DFT results

Q: What does r²SCAN+U give for Mg3Ni3MnO8 (space group R-3m, #166)?
A: The density is 4.92 g/cm³ and the energy above competing phases is 7 meV/atom.

Q: What does DFT (r2SCAN) give for SrWN3 (space group P21/c) (temperature: 300)?
A: The lattice thermal conductivity along c at 300 K by the Boltzmann equation in r2SCAN is 4.29 W/(m K).

Q: What does DFT (r2SCAN) give for xenotime-type ScAsO4 (remark: without LO-TO splitting)?
A: The highest zone-center phonon frequency is 910 cm⁻¹.

Task: estimate the r²SCAN+rVV10 result for ordered Hf0.5Zr0.5S (space group R-3m, #166).
Answer: volume 17.3 Å³ per atom